{"compound": "SiO₂ on (1-100) GaN", "system": "O atom (bonded to 3 Si at 1.78 to 1.82 Å; 4.5 Å from the defect's centre; 5.6 Å into the amorphous SiO2 from the interface) at an O vacancy (charge +2; 4.3 Å into the amorphous SiO2 from the interface) in a stack", "method": "PBEsol ΔSCF on HSE06 geometries", "remark": "atoms' shifts narrowly missed their lab check; one small model of the interface", "ΔBE(O 1s), final-state component, w.r.t. avg. BE inside defect-free a-SiO₂ [eV]": -0.60}
{"compound": "hydroxylated wurtzite ZnO(0001) with a bridging OH density of 5.6 × 10¹⁴ cm⁻²", "system": "surface O atom (bonded to Zn, and to Sn of the adsorbate; 0.6 Å above the adsorbate-free surface's top heavy atom) beside the adsorbed product of the step O-SnCl3* + H2O → O-SnCl2(OH)* + HCl (earlier: SnCl4 binds at O-H and loses Cl as HCl), coverage 0.92 per nm²", "method": "r2SCAN ΔSCF on r2SCAN+rVV10 geometries", "remark": "its lab check passed, but had no case like this; the slab has an unscreened polarization field; the product may have lower forms", "ΔBE_final(O 1s) vs. substrate peak [eV]": 0.08}
{"compound": "amorphous ZrO₂/amorphous SiO₂ heterostructure", "system": "O atom (bonded to 1 H at 0.96 Å, 1 Si at 1.67 Å and 1 Zr at 2.28 Å; bonded to the added H; 1.6 Å into the amorphous SiO2 from the interface) at interstitial H (charge +1; 2.0 Å into the amorphous SiO2 from the interface) in a stack", "method": "PBEsol ΔSCF on HSE06 geometries", "remark": "atoms' shifts narrowly missed their lab check; one small model of the interface; includes this model's interface dipole", "ΔBE(O 1s), final-state component, w.r.t. avg. BE inside defect-free a-ZrO₂ [eV]": 1.75}
{"compound": "4H-SiC(0001) with an overlayer of Al₂O₃", "system": "O atom (bonded to 3 Al at 1.74 to 1.92 Å; 2.2 Å from the defect's centre; 5.0 Å into the amorphous Al2O3 from the interface at the Si face (0001) of 4H-SiC) at an O vacancy (charge +2; 5.3 Å into the amorphous Al2O3 from the interface at the C face (000-1) of 4H-SiC) in a stack", "method": "PBEsol ΔSCF on HSE06 geometries", "remark": "atoms' shifts narrowly missed their lab check; one small model of the interface; includes a wider rearrangement of the stack", "ΔBE(O 1s), final-state component, w.r.t. avg. BE inside defect-free a-Al₂O₃ [eV]": -0.06}